Formula & System & Method & Remark & Result \\
\hline
Sn in place of one Mo atom 4.6 Å below the Mo(100) surface & - & rev-vdW-DF2 & - & Sn height above the topmost atoms of the clean surface -4.57 angstrom; off-centre displacement of the tin atom 0.02 angstrom; d_min(Sn–Mo) 2.79 angstrom; Bader charge on Sn -0.17 e; Δr_max (host atoms) 0.10 angstrom \\
bare W(110) slab & reaction MoOCl4 → MoOCl3* + Cl* at a full inhibitor layer of acetylacetone (enol) (bound by Hacac → C5H7O2* + ½ H2; 2.7 per nm²), less one molecule per cell,, 1.48 nm² periodic slab model & optB88-vdW//r²SCAN+rVV10 & not checked against measurements; other bonds change too & ΔE, separated reactants → adsorbed products -5.49 eV \\